Simulation summary

We ran r²SCAN ΔSCF on an In atom (neighbours O at 2.05, 2.08, 2.12, 2.18 and 2.21 Å; nearest metal In at 3.03 Å; 2.67 Å from the defect) at interstitial H (charge +1; as a hydroxyl; nearest metals In at 2.6 Å, In at 2.7 Å, In at 2.7 Å, Zn at 2.9 Å and Ga at 2.9 Å) in amorphous indium gallium zinc oxide with an atomic ratio of In:Ga:Zn = 5:1:6 (remark: not checked against measurements; a learned potential made the glass; includes a lasting rearrangement of the glass; without the cell's charged background, about 0.2 eV higher per unit of positive charge) and found that its core-level In 3d binding-energy shift (relative to its element's mean in the defect-free film) is -0.06 eV.

When an In atom (with a share of the trapped electrons; neighbours O at 2.11, 2.17, 2.40 and 2.42 Å; nearest metal Zn at 2.57 Å; 2.39 Å from the defect) at an O vacancy holding one H (charge -1; as H on metal; the missing O was bonded to 2 In and 2 Zn; nearest metals Zn at 1.7 Å, Zn at 1.9 Å, In at 2.4 Å, Zn at 2.5 Å and Ga at 3.2 Å) in amorphous indium gallium zinc oxide with an atomic ratio of In:Ga:Zn = 3:1:1 is calculated with LAK ΔSCF on r²SCAN geometries (remark: not checked against measurements; a learned potential made the glass; it may ionize in a larger cell; metals trap two of the electrons, and in HSE06 such forms are almost never as stable as charge +1; includes a lasting rearrangement of the glass; without the cell's charged background, about 0.2 eV higher per unit of positive charge), the core-level In 3d binding-energy shift (relative to its element's mean in the defect-free film) is -0.57 eV.

When an In atom (with a share of the trapped electrons; neighbours O at 2.11, 2.18 and 2.21 Å; nearest metal Ga at 2.63 Å; 3.56 Å from the defect) at interstitial H (charge -1; as a hydroxyl; nearest metals Zn at 2.3 Å, Zn at 2.4 Å, Ga at 2.5 Å, Ga at 2.6 Å and Zn at 2.7 Å) in amorphous indium gallium zinc oxide with an atomic ratio of In:Ga:Zn = 2:3:1 is calculated with HSE06 ΔSCF on r²SCAN geometries (remark: not checked against measurements; a learned potential made the glass; metals trap two of the electrons, and in HSE06 such forms are almost never as stable as charge +1; without the cell's charged background, about 0.2 eV higher per unit of positive charge), the core-level In 3d binding-energy shift (relative to its element's mean in the defect-free film) is -0.32 eV.

We ran PBEsol ΔSCF on HSE06 geometries on an In atom (bonded to 4 O at 2.03 to 2.11 Å and 1 F at 2.28 Å; bonded to the added F; 1.3 Å into the amorphous InGaZnO4 from the interface) at an O vacancy with added H and F (charge +2; 0.1 Å into the amorphous Al2O3 from the interface) in a stack of amorphous Al2O3/amorphous InGaZnO4 heterostructure (remark: atoms' shifts narrowly missed their lab check; one small model of the interface; includes a wider rearrangement of the stack) and found that its core-level In 3d binding-energy shift (relative to the mean line inside the amorphous InGaZnO4 without the defect) is 0.88 eV, its initial-state part of the In 3d shift (relative to the mean line inside the amorphous InGaZnO4 without the defect) is 0.73 eV and its final-state (screening) part of the In 3d shift (relative to the mean line inside the amorphous InGaZnO4 without the defect) is 0.15 eV.